{"formula": "reaction Mo(PhEt)2* + O* → Mo(PhEt)* + cyclo[C(CH2CH3)(O)CHCHCHCHCH]* on Mo(321)", "case": "PhEt: ethylbenzene", "xc": "r²SCAN+rVV10//rev-vdW-DF2", "remark": "the same calculation in rev-vdW-DF2 missed its lab check; close to its periodic image, so may depend on the cell's size; the saddle is only one stage's, and another may be higher; DFT didn't follow the whole path", "E_a relative to separately adsorbed reactants [eV]": 2.44}